Relaxed structures from a DFT study of a Si vacancy near the interface of nitrided SiO2 on the polar faces of 4H-SiC

They can include metastable forms and reference structures, such as a clean host or a free molecule. Learned potentials proposed many of the starting structures, and made any amorphous part.

A periodic cell (C83H3N13O62Si121, charge -2), relaxed in r2SCAN:
282
Lattice="11.0972 0 0 -0.4268 11.089 0 -0.4669 -0.38 26.8402" pbc="T T T"
C 7.997 0.703 0.549
C 2.042 2.062 0.709
C 3.3 7.289 0.696
C 0.219 7.95 0.687
C 10.141 2.941 0.799
C 6.351 6.516 0.756
N 5.021 1.38 0.925
C 1.229 5.061 0.863
N 8.389 8.788 0.888
N 5.421 9.566 0.868
N 2.466 10.252 0.94
N 10.558 10.973 0.897
N 7.109 3.61 0.973
N 4.209 4.288 0.97
N 9.263 5.826 1.005
Si 9.742 1.136 1.317
Si 5.042 7.854 1.291
Si 2.009 8.553 1.336
Si 10.06 9.291 1.306
Si 7.118 10.008 1.268
Si 1.593 0.327 1.367
Si 6.695 1.905 1.363
Si 3.774 2.591 1.369
Si 0.778 3.335 1.429
Si 8.79 4.138 1.441
Si 5.857 4.779 1.446
Si 2.959 5.517 1.433
Si 8.062 7.077 1.411
Si 4.155 10.76 1.371
Si -0.145 6.253 1.472
C 1.596 0.382 3.248
C 9.7 1.136 3.215
C 6.729 1.859 3.246
C 5.012 7.775 3.201
C 2.01 8.499 3.228
C 10.142 9.242 3.212
C 7.147 10.031 3.19
C 3.731 2.595 3.258
C 0.763 3.338 3.29
C 8.847 4.091 3.301
C 5.874 4.832 3.305
C 2.9 5.567 3.293
C -0.103 6.292 3.316
C 7.996 7.06 3.281
C 4.161 10.736 3.251
Si 6.297 0.143 3.892
Si 3.306 0.872 3.899
Si 0.318 1.608 3.893
Si 8.426 2.356 3.904
Si 5.447 3.093 3.909
Si 2.471 3.833 3.921
Si 10.563 4.566 3.93
Si 7.575 5.333 3.936
Si 4.6 6.066 3.917
Si 1.608 6.788 3.915
Si 9.707 7.543 3.919
Si 6.718 8.301 3.876
Si 3.729 9.009 3.874
Si 0.74 9.742 3.882
Si 8.856 10.491 3.861
C 6.302 0.141 5.784
C 3.313 0.877 5.782
C 0.321 1.612 5.775
C 8.436 2.354 5.79
C 5.459 3.098 5.787
C 2.468 3.839 5.795
C 10.566 4.577 5.798
C 7.58 5.331 5.81
C 4.6 6.067 5.798
C 1.606 6.791 5.794
C 9.709 7.544 5.799
C 6.716 8.288 5.778
C 3.732 9.007 5.771
C 0.748 9.741 5.769
C 8.859 10.486 5.761
Si 1.604 0.375 6.408
Si 9.717 1.115 6.417
Si 6.731 1.862 6.435
Si 3.754 2.604 6.416
Si 0.752 3.343 6.414
Si 8.856 4.088 6.425
Si 5.875 4.828 6.437
Si 2.894 5.567 6.431
Si -0.108 6.308 6.427
Si 8.002 7.058 6.441
Si 5.014 7.789 6.434
Si 2.027 8.514 6.427
Si 10.142 9.267 6.432
Si 7.154 10.004 6.429
Si 4.166 10.734 6.422
C 1.615 0.374 8.271
C 9.723 1.11 8.289
C 6.734 1.864 8.316
C 3.766 2.612 8.273
C 0.75 3.349 8.273
C 8.851 4.093 8.29
C 5.874 4.829 8.313
C 2.897 5.569 8.302
C -0.112 6.314 8.295
C 8.007 7.058 8.326
C 5.014 7.785 8.317
C 2.025 8.51 8.304
C 10.151 9.274 8.316
C 7.161 10.001 8.317
C 4.17 10.731 8.301
Si 2.06 2.103 8.873
Si 10.123 2.842 8.895
Si 1.182 5.094 8.913
Si -0.071 -0.092 8.979
Si 8.024 0.637 8.969
Si 5.017 1.369 8.953
Si 7.154 3.596 8.956
Si 4.167 4.332 8.961
Si 9.289 5.81 8.954
Si 6.295 6.555 8.964
Si 3.303 7.293 8.978
Si 0.317 8.031 8.967
Si 8.453 8.787 8.98
Si 5.449 9.504 8.969
Si 2.458 10.231 8.95
C 2.076 2.12 10.689
C 10.117 2.842 10.741
C 5.004 1.365 10.836
C 7.158 3.597 10.841
C 1.18 5.106 10.77
C 9.288 5.803 10.844
C 6.298 6.553 10.849
C 2.463 10.203 10.812
C -0.032 -0.075 10.882
C 8.037 0.643 10.86
C 4.171 4.34 10.852
C 3.292 7.287 10.881
C 0.304 8.02 10.859
C 8.473 8.797 10.877
C 5.452 9.492 10.856
Si 0.766 3.324 11.204
Si 9.784 1.147 11.507
Si 6.714 1.865 11.458
Si 3.701 2.607 11.479
Si 8.887 4.062 11.466
Si 5.879 4.823 11.494
Si 2.867 5.551 11.499
Si -0.105 6.286 11.503
Si 8.015 7.059 11.461
Si 5.003 7.764 11.51
Si 1.983 8.515 11.531
Si 7.159 10.008 11.49
Si 4.136 10.715 11.478
Si 1.74 0.445 11.551
Si 10.206 9.31 11.553
C 0.754 3.321 12.932
C 6.678 1.865 13.315
C 8.005 7.058 13.316
C 4.034 10.7 13.339
C 9.812 1.175 13.409
C 3.621 2.587 13.359
C 8.905 4.043 13.382
C 5.892 4.809 13.403
C 2.844 5.527 13.414
C -0.139 6.25 13.432
C 4.958 7.731 13.417
C 1.855 8.486 13.441
C 7.145 10.013 13.368
C 10.322 9.317 13.483
Si 6.174 0.141 13.932
Si 2.816 0.801 13.887
Si 8.424 2.338 13.946
Si 2.238 3.784 13.896
Si -0.356 4.404 13.917
Si 7.653 5.32 13.933
Si 3.626 8.995 13.927
Si 5.354 3.077 13.973
Si 9.711 7.595 13.954
Si 6.699 8.273 13.978
Si 8.902 10.559 14.01
Si 0.548 1.887 14.14
Si 4.555 5.969 14.052
Si 1.553 6.712 14.073
C 0.787 9.527 14.099
C 0.766 3.546 15.25
O 3.459 0.896 15.538
H 6.701 8.247 15.46
O 8.309 2.189 15.587
O 7.907 5.452 15.558
O 3.519 8.87 15.559
O 8.492 10.746 15.624
N 6.195 0.386 15.676
N 5.261 3.051 15.74
O 4.553 5.672 15.701
N 9.474 7.768 15.668
N 0.744 9.298 15.662
N 1.638 6.722 15.866
Si 7.814 0.747 16.176
Si 4.854 1.387 16.202
Si 2.127 8.392 16.234
H 0.783 3.589 16.339
Si 8.934 6.338 16.439
Si -0.58 8.757 16.619
Si 4.966 4.452 16.71
O 10.282 5.452 16.766
Si 0.584 6.231 17.154
O 6.085 5.118 17.719
O 8.139 6.806 17.75
O 0.027 7.675 17.701
O 7.808 0.859 17.766
O 4.731 1.437 17.844
O 3.877 3.92 17.846
O 2.538 8.449 17.791
O 9.874 9.723 17.767
Si 6.811 6.318 18.51
O 1.132 5.642 18.603
Si 3.926 2.549 18.714
O 5.856 7.618 18.727
O 0.168 0.716 18.918
O 2.422 2.033 19.014
Si 7.562 0.317 19.243
Si 9.977 10.449 19.189
Si 2.387 8.872 19.315
O 5.936 10.309 19.322
O 1.974 10.44 19.349
Si 1.644 0.767 19.588
Si 5.441 8.81 19.739
O 8.489 10.684 19.706
O 7.397 5.787 19.926
Si 0.643 6.379 19.99
O 3.852 8.789 19.996
O 10.103 6.197 20.101
O 1.365 7.85 20.074
O 7.416 1.648 20.156
O 4.614 2.711 20.177
O -0.429 9.809 20.564
Si 8.771 5.487 20.719
O 8.9 3.855 20.83
O 1.393 0.851 21.208
O 6.128 8.444 21.157
Si 7.902 2.667 21.317
O 1.16 5.67 21.372
Si 5.107 2.569 21.698
Si 0.175 10.653 21.829
O 6.524 3.347 21.864
O 7.574 10.405 22.144
O 5.429 1.04 22.162
O 8.56 6.076 22.207
O 8.634 1.82 22.5
Si 6.578 9.189 22.495
O 3.972 3.097 22.713
O 10.497 0.014 22.793
O 1.23 9.883 22.802
Si 8.941 0.307 22.996
Si 1.28 5.779 22.969
O 5.324 9.8 23.308
O 2.339 6.909 23.435
O 7.338 8.132 23.409
O 1.827 4.365 23.507
Si 7.728 6.579 23.471
Si 5.273 0.229 23.552
O 6.395 5.678 23.664
O -0.101 6.119 23.731
O 3.706 0.205 23.866
Si 3.177 3.648 23.997
Si 2.018 10.342 24.149
O 8.582 -0.009 24.562
O 4.192 4.665 24.746
O 4.585 7.303 24.667
O 6.12 0.884 24.793
Si 5.289 5.846 24.82
O 8.633 6.525 24.792
Si 2.988 7.51 24.779
O 2.561 9.043 24.922
O 2.641 2.526 25.036
O 1.5 0.123 25.123
Si 10.123 6.046 25.092
O -0.051 2.154 25.206
O 8.277 2.355 25.346
Si 7.59 0.862 25.52
O 9.981 4.462 25.456
Si 1.428 1.647 25.676
Si 9.738 2.904 25.824
O 2.542 6.692 26.116
O -0.291 7.145 26.112
O 6.116 5.855 26.201
H 0.807 4.689 26.613

A periodic cell (C83H3N13O62Si121, charge +1, net moment 1 μB), relaxed in r2SCAN:
282
Lattice="11.0972 0 0 -0.4268 11.089 0 -0.4669 -0.38 26.8402" pbc="T T T"
C 7.985 0.707 0.548
C 2.026 2.066 0.72
C 3.285 7.288 0.696
C 0.207 7.954 0.681
C 10.13 2.944 0.798
C 6.342 6.519 0.755
N 5.003 1.384 0.925
C 1.214 5.064 0.868
N 8.371 8.793 0.887
N 5.403 9.572 0.867
N 2.447 10.257 0.946
N 10.542 10.978 0.899
N 7.092 3.614 0.972
N 4.191 4.291 0.977
N 9.248 5.831 1.006
Si 9.727 1.142 1.307
Si 6.678 1.909 1.347
Si 5.026 7.858 1.274
Si 1.992 8.556 1.324
Si 10.044 9.295 1.288
Si 7.101 10.014 1.25
Si 1.575 0.331 1.359
Si 3.755 2.595 1.361
Si 0.763 3.338 1.424
Si 8.775 4.142 1.425
Si 5.84 4.783 1.434
Si 2.942 5.52 1.429
Si 8.047 7.083 1.401
Si 4.136 10.765 1.358
Si -0.16 6.256 1.461
C 9.679 1.142 3.214
C 6.705 1.866 3.242
C 4.99 7.78 3.197
C 1.989 8.504 3.227
C 10.121 9.246 3.208
C 7.124 10.036 3.185
C 4.139 10.742 3.249
C 1.574 0.387 3.251
C 3.709 2.6 3.262
C 0.742 3.342 3.294
C 8.826 4.097 3.297
C 5.851 4.837 3.304
C 2.879 5.571 3.299
C -0.124 6.296 3.316
C 7.975 7.066 3.279
Si 8.832 10.495 3.837
Si 6.273 0.15 3.872
Si 3.284 0.878 3.886
Si 0.295 1.614 3.878
Si 8.401 2.363 3.883
Si 5.422 3.099 3.896
Si 2.449 3.837 3.911
Si 10.541 4.569 3.915
Si 7.551 5.338 3.918
Si 4.579 6.072 3.903
Si 1.587 6.794 3.902
Si 9.685 7.546 3.898
Si 6.694 8.306 3.855
Si 3.707 9.014 3.856
Si 0.718 9.746 3.864
C 8.828 10.491 5.75
C 6.271 0.151 5.779
C 3.286 0.885 5.785
C 0.292 1.618 5.774
C 8.403 2.364 5.781
C 5.426 3.107 5.791
C 2.44 3.846 5.8
C 10.539 4.578 5.799
C 7.549 5.337 5.805
C 4.573 6.075 5.798
C 1.58 6.8 5.797
C 9.68 7.546 5.79
C 6.687 8.294 5.772
C 3.706 9.015 5.771
C 0.721 9.746 5.766
Si 1.575 0.382 6.379
Si 9.68 1.123 6.379
Si 6.699 1.873 6.409
Si 3.722 2.614 6.404
Si 0.727 3.347 6.398
Si 8.824 4.096 6.4
Si 5.844 4.838 6.421
Si 2.868 5.575 6.412
Si -0.137 6.312 6.399
Si 7.969 7.062 6.412
Si 4.987 7.796 6.414
Si 2.002 8.523 6.404
Si 10.109 9.269 6.391
Si 7.121 10.011 6.397
Si 4.138 10.741 6.399
C 1.577 0.38 8.265
C 9.677 1.122 8.265
C 6.696 1.88 8.307
C 3.725 2.621 8.29
C 0.724 3.351 8.286
C 8.815 4.104 8.28
C 5.836 4.841 8.321
C 2.867 5.579 8.303
C -0.145 6.317 8.283
C 7.968 7.061 8.317
C 4.982 7.794 8.32
C 1.997 8.524 8.311
C 10.109 9.274 8.291
C 7.118 10.01 8.301
C 4.138 10.743 8.304
Si -0.13 -0.087 8.897
Si 7.974 0.646 8.925
Si 4.988 1.383 8.932
Si 2.025 2.097 8.867
Si 10.081 2.855 8.858
Si 7.118 3.611 8.935
Si 1.152 5.106 8.887
Si 9.253 5.82 8.927
Si 0.281 8.031 8.916
Si 8.404 8.789 8.926
Si 5.414 9.511 8.946
Si 2.428 10.251 8.918
Si 4.133 4.344 8.953
Si 6.26 6.567 8.956
Si 3.277 7.297 8.954
C 2.032 2.085 10.736
C 10.071 2.855 10.714
C -0.124 -0.077 10.808
C 7.975 0.653 10.829
C 4.978 1.385 10.836
C 7.12 3.62 10.837
C 1.15 5.114 10.758
C 9.253 5.82 10.837
C 0.264 8.024 10.831
C 8.411 8.802 10.836
C 2.423 10.247 10.833
C 4.128 4.349 10.876
C 6.259 6.576 10.871
C 3.258 7.296 10.889
C 5.411 9.504 10.861
Si 0.716 3.342 11.151
Si 1.58 0.4 11.415
Si 9.692 1.164 11.42
Si 6.686 1.894 11.441
Si 8.846 4.083 11.438
Si 1.95 8.532 11.428
Si 10.124 9.299 11.409
Si 3.685 2.613 11.463
Si 5.849 4.847 11.496
Si 2.822 5.561 11.504
Si -0.137 6.281 11.476
Si 7.985 7.077 11.451
Si 4.963 7.785 11.526
Si 7.122 10.022 11.461
Si 4.137 10.745 11.457
C 0.728 3.292 12.881
C 9.707 1.193 13.324
C 6.667 1.904 13.313
C 8.025 7.131 13.324
C 1.544 0.216 13.432
C 3.633 2.595 13.381
C 8.881 4.069 13.364
C 5.884 4.866 13.418
C 2.787 5.557 13.45
C -0.144 6.236 13.432
C 1.774 8.682 13.355
C 10.338 9.39 13.373
C 7.161 10.025 13.355
C 4.148 10.73 13.357
C 4.893 7.777 13.475
N 0.708 9.795 13.58
Si 0.327 1.79 13.895
Si 8.383 2.381 13.934
Si 2.184 3.739 13.91
Si -0.397 4.354 13.907
Si 7.668 5.378 13.941
Si 6.277 0.178 13.957
Si 3.314 0.839 14.019
Si 5.4 3.139 14.006
Si 9.76 7.62 13.981
Si 6.686 8.307 14.004
Si 3.577 9.069 13.97
Si 8.871 10.593 13.976
Si 4.519 5.992 14.092
Si 1.489 6.767 14.118
C 0.715 3.259 15.205
O 7.976 5.539 15.541
H 6.725 8.299 15.484
O 3.624 0.955 15.637
O 8.378 2.212 15.57
O 3.221 9.068 15.568
O 8.584 10.775 15.597
N 6.306 0.416 15.697
O 4.507 5.681 15.725
N 9.67 7.821 15.694
N 5.351 3.107 15.759
N 1.549 6.788 15.892
Si 7.93 0.772 16.211
Si 5.049 1.463 16.302
H 0.691 3.221 16.294
Si 1.992 8.42 16.427
Si 9.023 6.381 16.452
O 10.324 5.39 16.712
Si 5.004 4.5 16.756
Si -0.377 8.712 16.809
Si 0.584 6.148 17.245
O 6.146 5.184 17.689
O 8.202 6.866 17.727
O 7.92 0.88 17.786
O 10.015 9.75 17.818
O 4.914 1.509 17.913
O 3.927 3.924 17.862
O -0.05 7.515 17.882
O 2.658 8.265 17.879
Si 6.881 6.367 18.517
O 1.188 5.542 18.639
O 5.915 7.656 18.713
Si 4.01 2.574 18.776
O 0.24 0.735 18.99
O 2.54 1.945 18.981
Si 7.626 0.331 19.275
O 5.989 10.335 19.295
O 1.992 10.352 19.262
Si 10.053 10.467 19.267
Si 2.468 8.802 19.388
Si 1.744 0.71 19.609
O 8.542 10.664 19.709
Si 5.521 8.837 19.758
O 7.473 5.796 19.898
Si 0.704 6.309 20.049
O 10.167 6.154 20.132
O 1.442 7.778 20.122
O 3.934 8.81 20.053
O 7.471 1.656 20.175
O 4.648 2.787 20.23
O -0.361 9.8 20.613
Si 8.816 5.479 20.748
O 8.932 3.852 20.848
O 6.257 8.465 21.136
O 1.562 0.772 21.228
Si 7.94 2.672 21.358
O 1.221 5.595 21.41
Si 5.138 2.598 21.758
O 6.566 3.354 21.903
Si 0.255 10.641 21.882
O 5.436 1.052 22.162
O 8.57 6.089 22.212
O 7.66 10.414 22.166
O 8.674 1.832 22.534
Si 6.651 9.204 22.503
O 10.574 0.083 22.793
O 3.994 3.116 22.758
O 1.259 9.834 22.862
Si 9.01 0.325 23.027
Si 1.309 5.76 23.013
O 5.358 9.801 23.259
O 2.359 6.909 23.448
O 7.371 8.141 23.435
Si 5.293 0.216 23.542
Si 7.739 6.583 23.485
O 1.843 4.36 23.591
O 6.4 5.689 23.662
O -0.09 6.119 23.728
O 3.733 0.18 23.881
Si 3.202 3.645 24.055
Si 2.05 10.322 24.199
O 8.642 0.001 24.588
O 4.599 7.301 24.704
O 6.149 0.863 24.779
O 4.221 4.657 24.799
Si 5.31 5.847 24.833
O 8.64 6.51 24.804
Si 3.002 7.499 24.8
O 2.588 9.031 24.983
O 1.519 0.114 25.15
O 2.671 2.505 25.074
Si 10.134 6.044 25.09
O -0.045 2.148 25.209
O 8.277 2.364 25.348
Si 7.609 0.863 25.513
O 9.999 4.463 25.464
Si 1.432 1.643 25.683
Si 9.743 2.906 25.817
O 2.534 6.667 26.124
O -0.287 7.146 26.113
O 6.148 5.859 26.21
H 0.797 4.689 26.618

A periodic cell (C83H3N13O62Si121, charge +2), relaxed in r2SCAN:
282
Lattice="11.0972 0 0 -0.4268 11.089 0 -0.4669 -0.38 26.8402" pbc="T T T"
C 7.983 0.681 0.551
C 2.023 2.041 0.712
C 3.279 7.271 0.705
C 0.201 7.926 0.69
C 10.125 2.921 0.803
C 6.338 6.493 0.76
N 4.999 1.354 0.935
C 1.209 5.037 0.871
N 8.368 8.763 0.897
N 5.399 9.545 0.877
N 2.442 10.227 0.95
N 10.537 10.949 0.905
N 7.089 3.584 0.983
N 4.187 4.261 0.982
N 9.242 5.8 1.02
Si 9.724 1.115 1.309
Si 5.022 7.831 1.281
Si 1.985 8.529 1.338
Si 10.04 9.266 1.296
Si 7.098 9.986 1.254
Si 1.57 0.304 1.356
Si 6.675 1.879 1.355
Si 3.751 2.566 1.365
Si 0.759 3.31 1.428
Si 8.771 4.112 1.436
Si 5.836 4.754 1.437
Si 2.939 5.493 1.427
Si 8.043 7.053 1.41
Si 4.131 10.735 1.364
Si -0.166 6.226 1.468
C 9.677 1.108 3.222
C 4.986 7.747 3.206
C 1.983 8.473 3.241
C 10.118 9.213 3.22
C 7.121 10.003 3.194
C 1.569 0.355 3.256
C 6.703 1.831 3.253
C 3.704 2.566 3.27
C 0.739 3.308 3.303
C 8.824 4.061 3.311
C 5.848 4.802 3.312
C 2.874 5.538 3.303
C -0.127 6.261 3.326
C 7.973 7.031 3.291
C 4.133 10.708 3.259
Si 8.83 10.461 3.845
Si 6.268 0.114 3.877
Si 3.277 0.844 3.893
Si 0.292 1.579 3.887
Si 8.4 2.325 3.893
Si 5.417 3.062 3.901
Si 2.445 3.803 3.917
Si 10.541 4.534 3.925
Si 7.549 5.3 3.924
Si 4.575 6.036 3.906
Si 1.583 6.76 3.909
Si 9.683 7.511 3.906
Si 6.69 8.271 3.859
Si 3.702 8.98 3.862
Si 0.713 9.715 3.873
C 6.266 0.11 5.788
C 3.277 0.844 5.801
C 0.29 1.577 5.791
C 8.405 2.318 5.798
C 5.42 3.061 5.8
C 2.437 3.806 5.813
C 10.542 4.538 5.817
C 7.548 5.29 5.814
C 4.569 6.033 5.804
C 1.579 6.761 5.809
C 9.68 7.505 5.804
C 6.684 8.252 5.78
C 3.701 8.976 5.781
C 0.717 9.708 5.783
C 8.827 10.45 5.765
Si 1.567 0.341 6.4
Si 9.683 1.077 6.398
Si 6.697 1.829 6.414
Si 3.715 2.57 6.415
Si 0.727 3.303 6.413
Si 8.826 4.051 6.407
Si 5.84 4.791 6.418
Si 2.866 5.535 6.419
Si -0.134 6.273 6.41
Si 7.968 7.017 6.409
Si 4.981 7.754 6.413
Si 1.998 8.484 6.414
Si 10.108 9.227 6.402
Si 7.117 9.97 6.397
Si 4.132 10.702 6.405
C 1.566 0.329 8.303
C 9.684 1.066 8.301
C 6.698 1.832 8.319
C 3.715 2.57 8.311
C 0.727 3.297 8.313
C 8.821 4.052 8.294
C 5.833 4.785 8.318
C 2.864 5.533 8.317
C -0.138 6.274 8.305
C 7.967 7.009 8.315
C 4.974 7.748 8.322
C 1.994 8.485 8.33
C 10.107 9.221 8.317
C 7.114 9.967 8.306
C 4.131 10.701 8.317
Si 7.975 0.599 8.934
Si 4.988 1.341 8.938
Si 2.02 2.038 8.907
Si 10.087 2.802 8.881
Si 7.121 3.563 8.935
Si 1.154 5.051 8.902
Si 9.258 5.77 8.925
Si 6.253 6.51 8.93
Si 0.286 7.989 8.939
Si 8.393 8.738 8.913
Si 5.407 9.467 8.935
Si 2.425 10.208 8.942
Si -0.557 10.933 8.944
Si 4.13 4.295 8.954
Si 3.268 7.254 8.962
C 10.081 2.791 10.748
C 4.988 1.348 10.849
C 2.025 2.005 10.793
C 7.131 3.573 10.844
C 1.155 5.048 10.779
C 9.265 5.771 10.839
C 6.246 6.508 10.831
C 8.375 8.737 10.821
C 7.98 0.604 10.852
C 4.127 4.297 10.88
C 3.246 7.259 10.902
C 0.283 7.978 10.887
C 5.401 9.459 10.85
C 2.431 10.21 10.862
C -0.557 10.911 10.918
Si 0.724 3.277 11.195
Si 6.693 1.855 11.447
Si 8.858 4.035 11.44
Si 7.955 7.005 11.398
Si 7.1 9.974 11.438
Si 1.587 0.311 11.527
Si 9.698 1.1 11.451
Si 3.687 2.566 11.478
Si 5.849 4.792 11.483
Si 2.827 5.515 11.502
Si -0.118 6.227 11.478
Si 4.972 7.724 11.474
Si 1.975 8.524 11.501
Si 10.063 9.17 11.453
Si 4.145 10.714 11.453
C 0.735 3.241 12.933
C 6.686 1.879 13.329
C 7.984 7.064 13.257
C 7.077 9.977 13.346
C 9.74 1.123 13.374
C 3.658 2.579 13.404
C 8.907 4.039 13.375
C 5.899 4.824 13.409
C 2.8 5.517 13.444
C -0.118 6.262 13.43
C 4.955 7.699 13.391
C 4.156 10.715 13.36
C 1.905 8.663 13.455
C 1.597 0.161 13.595
Si 9.68 7.636 13.794
Si 2.202 3.725 13.936
Si -0.378 4.347 13.94
Si 7.67 5.343 13.927
Si 3.759 9.001 13.93
Si 6.242 0.183 13.986
Si 0.368 1.766 14.012
Si 8.388 2.368 13.958
Si 5.414 3.123 14.024
Si 6.679 8.227 13.969
Si 8.639 10.63 14.012
Si 3.355 0.852 14.058
Si 4.538 5.952 14.065
Si 1.554 6.771 14.108
C 1.205 9.813 14.184
C 0.722 3.289 15.265
H 6.705 8.218 15.447
O 8.007 5.6 15.51
N 9.578 8.02 15.496
O 3.631 8.902 15.548
N 0.925 9.534 15.531
O 8.378 2.227 15.592
O 8.468 10.771 15.626
N 6.269 0.442 15.722
O 3.623 0.951 15.676
O 4.534 5.702 15.7
N 5.358 3.125 15.78
N 1.685 6.842 15.862
Si 7.865 0.825 16.261
Si 5.025 1.497 16.35
Si 2.255 8.443 16.258
H 0.705 3.292 16.355
Si 9 6.563 16.352
Si -0.507 9.01 16.52
O 10.346 5.667 16.651
Si 5.05 4.553 16.757
Si 0.612 6.409 17.171
O 6.213 5.283 17.623
O 8.198 7.065 17.63
O 0.095 7.916 17.559
O 10.041 10.025 17.632
O 7.857 0.983 17.819
O 2.588 8.611 17.788
O 3.998 4.019 17.898
O 4.87 1.56 17.953
Si 6.916 6.483 18.456
O 1.143 5.82 18.582
O 5.924 7.744 18.683
Si 4.042 2.678 18.83
O 0.265 0.895 18.944
O 2.539 2.151 19.077
Si 10.087 10.613 19.163
Si 7.635 0.403 19.315
O 5.999 10.411 19.338
O 2.057 10.573 19.34
Si 2.454 9.005 19.352
O 8.572 10.715 19.627
Si 1.732 0.897 19.656
O 7.537 5.886 19.806
Si 5.519 8.903 19.752
Si 0.699 6.49 20.044
O 1.414 7.965 20.042
O 3.924 8.875 19.982
O 10.166 6.316 20.103
O 7.535 1.733 20.207
O 4.741 2.87 20.254
O -0.328 9.917 20.495
Si 8.836 5.583 20.723
O 8.972 3.956 20.85
O 6.223 8.495 21.135
O 1.461 0.926 21.259
Si 8.008 2.756 21.385
O 1.234 5.759 21.378
Si 5.208 2.656 21.79
Si 0.236 10.701 21.835
O 6.633 3.416 21.949
O 7.603 10.493 22.114
O 5.498 1.105 22.17
O 8.542 6.191 22.173
O 8.757 1.886 22.531
Si 6.631 9.257 22.491
O 10.533 0.005 22.778
O 4.048 3.144 22.78
O 1.283 9.895 22.774
Si 8.991 0.349 23.007
Si 1.32 5.811 22.996
O 5.335 9.836 23.252
O 7.384 8.22 23.427
Si 5.291 0.259 23.539
O 1.865 4.383 23.483
Si 7.729 6.654 23.473
O 2.368 6.944 23.464
O 6.383 5.77 23.651
O -0.085 6.116 23.723
O 3.721 0.244 23.827
Si 3.202 3.685 24.038
Si 2.049 10.368 24.138
O 8.604 0.008 24.557
O 6.124 0.877 24.803
O 4.194 4.718 24.792
Si 5.304 5.889 24.84
O 8.644 6.537 24.777
O 4.599 7.35 24.756
Si 3 7.548 24.815
O 2.587 9.086 24.935
O 1.513 0.145 25.096
O 2.641 2.563 25.065
Si 10.127 6.044 25.081
O -0.057 2.159 25.207
O 8.264 2.359 25.358
Si 7.594 0.859 25.517
O 9.973 4.466 25.463
Si 1.426 1.659 25.668
Si 9.73 2.906 25.82
O 2.505 6.716 26.129
O -0.296 7.13 26.121
O 6.15 5.848 26.212
H 0.784 4.663 26.621
